H-covered Si(110) surface, loss peak (mostly the Ge-H stretch of GeH bonded to three Si) in the infrared difference spectrum (after less before, reacting groups only, field normal to the surface, 20 cm-1 line width) of the step H* + H* → H2(g) (at two top atoms that face each other across a trough (Ge-H and Ge-H)), cell covering 1.3 square nanometres
functional: r2SCAN+rVV10
remark: not checked against measurements; the product may have lower forms
infrared intensity lost (per cell, as that of one line of the same height): 31 km/mol

bare Mo(110), loss peak (mostly the symmetric stretch of H bonded to Mo and Si; the higher in wavenumber of 2 such) in the infrared difference spectrum (after less before, reacting groups only, field normal to the surface, 20 cm-1 line width) of the step SiH2Cl* → SiH2* + Cl* (earlier: SiH2Cl2 dissociates at its bond to Cl), 1.1 nm² cell
functional: r2SCAN+rVV10
remark: not checked against measurements; the product may have lower forms
infrared intensity lost (per cell, as that of one line of the same height): 30 km/mol

(101)-oriented alpha-cristobalite SiO$_2$ with 4.9 Q3 Si-OH surface sites per nm², loss peak (mostly the O-H stretch of OH bonded to Zr; the higher in wavenumber of 2 such) in the infrared difference spectrum (after less before, reacting groups only, field normal to the surface, 20 cm-1 line width) of the step Zr-O-H* + Hf(NMe2)4 → Zr-O-Hf(NMe2)3* + HNMe2 (earlier: ZrCl4 binds at O-H and loses Cl as HCl, then H2O replaces the grafted group's Cl with OH, releasing HCl (three times)), cell covering 1.6 square nanometres
functional: r2SCAN+rVV10
remark: not checked against measurements; the product may have lower forms
infrared intensity lost (per cell, as that of one line of the same height): 120 km/mol